DFT results

## monoclinic ordered Ge0.75Si0.25C (010) surface (space group Cm), 13.0-Å-thick slab
MACE-MPA-0 (machine-learned potential) results
surface energy: 0.56 J/m2

## HfGa2 (space group Cmmm), neutral Hf vacancy, 36-atom cell, Hf-rich
SCAN+rVV10 results
remark: doubtful: it includes the strain energy of another functional's geometry
defect formation energy: 2.68 eV

## trigonal ordered ZnS0.375Se0.5Te0.125 (space group P3m1), substitutional In impurity at the Zn site (site 2 of 8), 1 out of 24
r2SCAN meta-GGA results
substitution energy: 1.82 eV

## tetragonal BaAgCuSb2 (space group P4/nmm), neutral Sb-site vacancy (5-fold site), relative to the pure elements, supercell of 30 atoms
DFT-LDA results
remark: doubtful: it includes the strain energy of another functional's geometry
defect formation energy: 2.77 eV